Simulation summary

Formula; Symmetry; Method; Volume per atom [Å3/atom]
TaSnTiS₆; P3m1; PBE+D3(BJ); 19.7